Simulation summary

According to r²SCAN, Zr5AsP4 (Immm, no. 71) has a hyperbolic bandwidth of 0.00 eV and a ⟨ε_2^inter⟩ (800–2500 nm) of 18. At the r²SCAN level, Zn3Cu4Sc2 (C2/m, no. 12) shows a hyperbolic bandwidth of 0.00 eV and a ⟨ε_2^inter⟩ (800–2500 nm) of 41. At the r²SCAN level, Ag4Mg7Ca3 (C2/m, no. 12) shows a hyperbolic bandwidth of 0.00 eV and a ⟨ε_2^inter⟩ (800–2500 nm) of 47.